Calculated properties

non-crystalline Ta2O5, one H2O molecule, at the migration bottleneck of one glass model, inside a ring with 5 Ta and 5 O members, centred 1.7 Å from the nearest atom before gas insertion, tightest contact 1.77 Å from guest H to host O | transition-state theory on r2SCAN+rVV10 (remark: not checked against measurements; a learned potential made the glass; for the intact gas, which may also react with the glass; a lower path may be missing; uncertain by an order of magnitude or more; a real film may be far more permeable) | log10 permeability coefficient (mol m⁻¹ s⁻¹ Pa⁻¹) for that cell at 200 °C, dilute gas -27.6 | log10 permeability coefficient (mol m⁻¹ s⁻¹ Pa⁻¹) for that cell at 400 °C, dilute gas -24.2
reactant complex (RC) for the ligand-exchange reaction CuI + Si2H6 → CuH + SiH3SiH2I in the gas phase, spin singlet | ωB97X-D3(BJ) | entropy with respect to the infinitely separated reactants (298 K, 1 bar) -132.5 J/(mol K) | d(Cu–Si) of the additional bond between the reactants 2.41 Å | order of the additional copper-silicon bond between the two reacting species from Mayer analysis 0.47 | Hirshfeld fragment charge (first reactant) -0.08 e
Ta⁺ production in the gas phase through e⁻ + TaF → Ta⁺ + F + 2e⁻ | ωB97M-V//ωB97X-D3(BJ) (remark: not checked against measurements; an atom's spin-orbit lowering may be too small) | thermodynamic threshold energy at 0 K 13.62 eV
Si substituting for Al at the Σ9 (221)[1-10] symmetric tilt grain boundary in CsCl-type NiAl, one solute atom per 0.74 nm² | r2SCAN (remark: not checked against measurements; the cut leaves faces that lie above the crystal's plain ones) | Δ(2γ_int) per solute atom in the Rice-Wang model, solute at its most stable site on either fracture surface (negative = embrittling) -0.21 eV | ΔW_sep (solute at its lowest-energy fracture-surface site) -0.05 J/m² | energy to transfer the solute from a substitutional site in bulk NiAl to its most stable site on either fracture surface -0.63 eV
gas-phase dissociative ionization e⁻ + MoCp(OH) → Mo(OH)⁺ + Cp + 2 e⁻ | B2GP-PLYP-D3(BJ)//ωB97X-D3(BJ) (remark: not checked against measurements) | thermodynamic threshold energy at 0 K 11.82 eV
amorphous SiO2 with 4.1 F per nm², etch step (*O)2SiF2 + H(g) → (*O)SiHF2 + *O• (H• breaking the Si-O back bond, from the Si side), at a site with one Si that starts bonded to F at 1.56, F at 1.58, O at 1.60 and O at 1.61 Å, whose 1.60 Å bond breaks, 1.45 nm² cell | transition-state theory on HSE06-D3(BJ)//r2SCAN+rVV10 (remark: this method missed its lab check on barriers; a lower path may exist; one patch of a glass that a learned potential made; one site of one small amorphous model; semilocal DFT tends to lower or remove radicals' barriers; the surface is metastable, as it has a lower form) | log10(r/s⁻¹) for barrier crossing per vacant site from the gas at 1 Torr and 25 °C -40.0 | log10(r/s⁻¹) for barrier crossing per vacant site from the gas at 1 Torr and 250 °C -20.5 | log10(r/s⁻¹) for barrier crossing per vacant site from the gas at 1 Torr and 600 °C -10.2
gaseous SbH2(tBu), name: (tert-butyl)dihydridoantimony | CCSD(T)//ωB97X-D3(BJ) (remark: not checked against measurements; the ion is at best metastable) | EA (adiabatic) -0.52 eV | negative-ion vertical detachment energy 0.54 eV
(0001) LaF3 surface, reaction La(Me2amd)2* + F* → La vacancy + LaF(Me2amd)2(g) (Me2amd = N,N'-dimethylacetamidinate) at a top La atom (originally bonded to 9 F), simulation cell with a 1.33 nm² cross-section parallel to the surface | ωB97M-V//r2SCAN+rVV10 (remark: not checked against measurements; a state may be metastable) | E_des of the etch product 5.82 eV